Calculated properties

ordered Zr$_{0.5}$Ti$_{0.5}$SeS (space group P3m1), ε$_{biax}$ = +1% in the (0001) plane
functional: PBE+D3(BJ)
lattice constant a: 3.591 Å
lattice constant c: 23.04 Å
density: 4.662 g/cm³
mean distance to the nearest neighbour: 2.558 Å
shortest distance from Zr to its first shell of neighbours: 2.547 Å
longest distance from Zr to its first shell of neighbours: 2.661 Å

Hf$_3$N$_6$Ti$_2$Zr (space group Pm), ε$_{biax}$ = +0.75% in the (001) plane
functional: PBE
lattice constant a: 5.513 Å
lattice constant b: 3.181 Å
lattice constant c: 7.687 Å
density: 9.936 g/cm³
mean distance to the nearest neighbour: 2.204 Å
shortest distance from Ti to its first shell of neighbours: 2.172 Å